Simulation summary

Cd3In2S6 (Cm) / r²SCAN+rVV10 / volume: 26 Å^3/atom
BaIn$_{4}$Se$_{7}$ (#7) / r²SCAN+rVV10 / volume: 31 Å^3/atom
Fe7O4(PO4)4 (P-1) / r²SCAN+U / volume: 11 Å^3/atom
zirconium monogermanide (#63) / r2SCAN meta-GGA / volume: 19 Å^3/atom